DFT results

DD-r²SCAN gives Ga incorporated on the Si sublattice adjacent to Zr incorporated on the Si sublattice (GaSi–ZrSi) in α-quartz SiO2 in P3221 (spin magnetic moments of 1 and 0 μB in charge states 0 and -1, respectively) (remark: the pair isn't bound at some charges; such barriers missed their lab check, and real ones can be far lower) a Marcus barrier for hole capture in charge state -1 of 0.45 eV.
HSE predicts that Se incorporated on the O sublattice (SeO) in cubic In2O3 (spin magnetic moments of 0 and 1 μB in charge states +6 and +5, respectively) (remark: it has rearranged away from the named sites; one charge is never the lowest (negative U); an unsure charge correction; one vibration describes it poorly; the host also self-traps holes; from an extrapolated curve; such barriers missed their lab check, and real ones can be far lower) has a Marcus barrier for hole capture in charge state +5 of 0.16 eV.
r²SCAN gives N at an interstitial site (N_i) in m-ZrO2 (total magnetization (μB): 0 for q = +5, 1 for q = +4, metastable minimum for q = +5) (remark: one charge is never the lowest (negative U); an unsure charge correction; other motions may carry the capture; one charge would lose its carrier to a band; the carrier changes its orbital on the way; from an extrapolated curve; such barriers missed their lab check, and real ones can be far lower) a Marcus activation energy for electron capture by the defect in charge state +5 of 1.59 eV.
HISS predicts that a Pt substitutional adjacent to a Si self-interstitial (Pt_Si–Si_i) in Si (spin magnetic moments of 1 and 0 μB in charge states +1 and 0, respectively) (remark: it has rearranged away from the named sites; such barriers missed their lab check, and real ones can be far lower) has a Marcus activation energy for electron capture by the defect in charge state +1 of 1.96 eV and a Marcus barrier for hole capture in charge state 0 of 0.00 eV.
HSE predicts that Al incorporated on the Hf sublattice adjacent to Al incorporated on the Hf sublattice (AlHf–AlHf) in monoclinic HfO2 (spin magnetic moments of 1 and 0 μB in charge states +1 and 0, respectively) (remark: the same atoms are lower as another defect; from an extrapolated curve; such barriers missed their lab check, and real ones can be far lower) has a Marcus activation energy for electron capture by the defect in charge state +1 of 2.10 eV.
DD-r²SCAN predicts that Pb on Cd's site in zinc-blende CdTe in F-43m (net spin 1 μB at charge +1 and 0 μB at charge 0) (remark: such barriers missed their lab check, and real ones can be far lower) has a Marcus activation energy for electron capture by the defect in charge state +1 of 1.21 eV, a classical thermal barrier for hole capture from the 1D configuration-coordinate model, starting charge state 0 of 0.20 eV and a Marcus barrier for hole capture in charge state 0 of 0.13 eV.
DD-r²SCAN predicts that Ge incorporated on the Si sublattice adjacent to H at an interstitial site (Ge_Si–H_i) in β-Si3N4 (spin magnetic moments of 0 and 1 μB in charge states +1 and 0, respectively) (remark: it has rearranged away from the named sites; one charge is never the lowest (negative U); one vibration describes it poorly; the carrier changes its orbital on the way; from an extrapolated curve; such barriers missed their lab check, and real ones can be far lower) has a Marcus activation energy for electron capture by the defect in charge state +1 of 0.03 eV and a Marcus barrier for hole capture in charge state 0 of 0.05 eV.
HSE predicts that Mo at an interstitial site (Mo_i) in GaAs (spin magnetic moments of 2 and 1 μB in charge states +2 and +1, respectively) (remark: such barriers missed their lab check, and real ones can be far lower) has a Marcus activation energy for electron capture by the defect in charge state +2 of 1.06 eV and a Marcus barrier for hole capture in charge state +1 of 0.07 eV.
HSE predicts that Sc incorporated on the Al sublattice adjacent to a vacant Al site (ScAl–VAl) in AlN (spin magnetic moments of 2 and 1 μB in charge states -1 and -2, respectively) (remark: the carrier changes its orbital on the way; such barriers missed their lab check, and real ones can be far lower) has a Marcus activation energy for electron capture by the defect in charge state -1 of 2.16 eV and a Marcus barrier for hole capture in charge state -2 of 0.99 eV.
HISS gives Fe on La's site in hexagonal La2O3 in P-3m1 (net spin 4 μB at charge -1 and 3 μB at charge -2) (remark: it has rearranged away from the named sites; a lower electronic state was found; the carrier changes its orbital on the way; a real capture probably passes through an excited state; one vibration describes it poorly; such barriers missed their lab check, and real ones can be far lower) a Marcus activation energy for electron capture by the defect in charge state -1 of 0.12 eV.
HISS predicts that a P-on-Ga antisite defect (PGa) in GaP (spin magnetic moments of 0 and 1 μB in charge states +2 and +1, respectively) (remark: other motions may carry the capture; such barriers missed their lab check, and real ones can be far lower) has a Marcus activation energy for electron capture by the defect in charge state +2 of 0.23 eV.
HISS gives In on P's site in zinc-blende InP in F-43m (net spin 2 μB at charge +2 and 3 μB at charge +1) (remark: the spin is unsure; such barriers missed their lab check, and real ones can be far lower) a Marcus activation energy for electron capture by the defect in charge state +2 of 0.52 eV, a classical thermal barrier for hole capture from the 1D configuration-coordinate model, starting charge state +1 of 0.00 eV and a Marcus barrier for hole capture in charge state +1 of 0.01 eV.
HISS predicts that Mn incorporated on the Si sublattice (MnSi) in beta-SiC (spin magnetic moments of 2 and 3 μB in charge states +1 and 0, respectively) (remark: such barriers missed their lab check, and real ones can be far lower) has a Marcus activation energy for electron capture by the defect in charge state +1 of 1.05 eV, a classical thermal barrier for hole capture from the 1D configuration-coordinate model, starting charge state 0 of 0.85 eV and a Marcus barrier for hole capture in charge state 0 of 0.60 eV.
HISS predicts that a Ga-on-Zn antisite defect adjacent to a vacant In site (GaZn–VIn) in InGaZnO4 in P2/m (cation-ordered structure, In site coordinated by 6 O, average distance 2.19 Å, total magnetic moment 1 μB for q = +1 and 2 μB for q = 0, metastable configuration for q = +1) (remark: may be a broken-symmetry spin state; one charge is never the lowest (negative U); the same atoms are lower as another defect; the carrier's state changes on the way, so the curve is extrapolated; such barriers missed their lab check, and real ones can be far lower) has a Marcus activation energy for electron capture by the defect in charge state +1 of 0.34 eV.
r²SCAN gives Sb incorporated on the Hf sublattice (SbHf) in zircon-type HfSiO4 (spin magnetic moments of 0 and 1 μB in charge states +1 and 0, respectively) (remark: one charge is never the lowest (negative U); such barriers missed their lab check, and real ones can be far lower) a Marcus activation energy for electron capture by the defect in charge state +1 of 1.02 eV, a classical thermal barrier for hole capture from the 1D configuration-coordinate model, starting charge state 0 of 0.45 eV and a Marcus barrier for hole capture in charge state 0 of 0.31 eV.
DD-r²SCAN gives Ca incorporated on the Ga sublattice (CaGa) in beta-Ga2O3 in C2/m (Ga site with O coordination number 6 and average bond distance 2.00 Å, supercell moment 2 μB for charge +1, 1 μB for charge 0, metastable atomic arrangement for charge 0) (remark: the carrier changes its orbital on the way; such barriers missed their lab check, and real ones can be far lower) a Marcus activation energy for electron capture by the defect in charge state +1 of 1.71 eV.
DD-r²SCAN gives a N-on-O antisite defect (NO) in sinoite (Si2N2O) (spin magnetic moments of 1 and 0 μB in charge states 0 and -1, respectively) (remark: such barriers missed their lab check, and real ones can be far lower) a Marcus barrier for hole capture in charge state -1 of 0.79 eV.
r²SCAN predicts that Li incorporated on the Ga sublattice adjacent to F at an interstitial site (Li_Ga–F_i) in GaN (spin magnetic moments of 1 and 0 μB in charge states 0 and -1, respectively) (remark: the same atoms are lower as another defect; from an extrapolated curve; such barriers missed their lab check, and real ones can be far lower) has a Marcus activation energy for electron capture by the defect in charge state 0 of 0.86 eV, a classical thermal barrier for hole capture from the 1D configuration-coordinate model, starting charge state -1 of 0.02 eV and a Marcus barrier for hole capture in charge state -1 of 0.00 eV.
HSE predicts that Ag incorporated on the Zn sublattice adjacent to a vacant Zn site (AgZn–VZn) in ZnO (spin magnetic moments of 2 and 1 μB in charge states +1 and 0, respectively) (remark: the spin is unsure; the carrier changes its orbital on the way; from an extrapolated curve; such barriers missed their lab check, and real ones can be far lower) has a Marcus activation energy for electron capture by the defect in charge state +1 of 0.98 eV and a Marcus barrier for hole capture in charge state 0 of 0.08 eV.
HSE predicts that Ge incorporated on the Mg sublattice (GeMg) in MgO (spin magnetic moments of 1 and 0 μB in charge states +1 and 0, respectively) (remark: one charge is never the lowest (negative U); such barriers missed their lab check, and real ones can be far lower) has a Marcus activation energy for electron capture by the defect in charge state +1 of 0.27 eV, a classical thermal barrier for hole capture from the 1D configuration-coordinate model, starting charge state 0 of 1.01 eV and a Marcus barrier for hole capture in charge state 0 of 0.70 eV.
HSE gives Zn incorporated on the Ti sublattice (ZnTi) in tetragonal SrTiO3 (spin magnetic moments of 1 and 0 μB in charge states -1 and -2, respectively) (remark: one charge is never the lowest (negative U); depends on the cell's size; may include a distortion of the host itself; from an extrapolated curve; such barriers missed their lab check, and real ones can be far lower) a Marcus activation energy for electron capture by the defect in charge state -1 of 0.57 eV, a classical thermal barrier for hole capture from the 1D configuration-coordinate model, starting charge state -2 of 0.16 eV and a Marcus barrier for hole capture in charge state -2 of 0.19 eV.
DD-r²SCAN predicts that Ru incorporated on the Ti sublattice (RuTi) in rutile (TiO2) (spin magnetic moments of 2 and 3 μB in charge states +2 and +1, respectively) (remark: depends on the cell's size; from an extrapolated curve; such barriers missed their lab check, and real ones can be far lower) has a Marcus activation energy for electron capture by the defect in charge state +2 of 1.54 eV.
r²SCAN predicts that interstitial H in cubic BAs in F-43m (net spin 1 μB at charge 0 and 0 μB at charge -1, in a metastable form at charge 0) (remark: from an extrapolated curve; such barriers missed their lab check, and real ones can be far lower) has a Marcus activation energy for electron capture by the defect in charge state 0 of 0.34 eV, a classical thermal barrier for hole capture from the 1D configuration-coordinate model, starting charge state -1 of 0.11 eV and a Marcus barrier for hole capture in charge state -1 of 0.01 eV.
DD-r²SCAN gives Fe incorporated on the Hf sublattice (FeHf) in ordered Hf0.5Zr0.5O2 in Pc (spin magnetic moments of 6 and 5 μB in charge states 0 and -1, respectively) (remark: the same atoms are lower as another defect; the spin is unsure; the carrier changes its orbital on the way; the host also self-traps holes; such barriers missed their lab check, and real ones can be far lower) a Marcus barrier for hole capture in charge state -1 of 0.00 eV.
DD-r²SCAN gives Ti on W's site in 2H-WS2 in P63/mmc (net spin 0 μB at charge 0 and 1 μB at charge -1) (remark: such barriers missed their lab check, and real ones can be far lower) a Marcus barrier for hole capture in charge state -1 of 1.51 eV.
HISS predicts that S on Zn's site in zinc-blende ZnS in F-43m (net spin 1 μB at charge +1 and 0 μB at charge 0) (remark: the carrier changes its orbital on the way; such barriers missed their lab check, and real ones can be far lower) has a Marcus barrier for hole capture in charge state 0 of 0.03 eV.
HISS predicts that a vacant Al site (VAl) in theta-Al2O3 (Al site with O coordination number 4 and average bond distance 1.77 Å, supercell moment 2 μB for charge -1, 1 μB for charge -2, metastable atomic arrangement for charge -1) (remark: such barriers missed their lab check, and real ones can be far lower) has a Marcus activation energy for electron capture by the defect in charge state -1 of 2.45 eV and a Marcus barrier for hole capture in charge state -2 of 0.04 eV.
HISS predicts that Ir on Si's site in zinc-blende SiGe in F-43m (an ordered alloy, net spin 1 μB at charge 0 and 0 μB at charge -1) (remark: the same atoms are lower as another defect; the spin is unsure; such barriers missed their lab check, and real ones can be far lower) has a Marcus activation energy for electron capture by the defect in charge state 0 of 0.03 eV and a Marcus barrier for hole capture in charge state -1 of 0.79 eV.
HSE predicts that C incorporated on the O sublattice (CO) in rutile SnO2 (spin magnetic moments of 0 and 1 μB in charge states +6 and +5, respectively) (remark: it has rearranged away from the named sites; the same atoms are lower as another defect; one charge is never the lowest (negative U); an unsure charge correction; from an extrapolated curve; such barriers missed their lab check, and real ones can be far lower) has a Marcus activation energy for electron capture by the defect in charge state +6 of 0.20 eV and a Marcus barrier for hole capture in charge state +5 of 0.13 eV.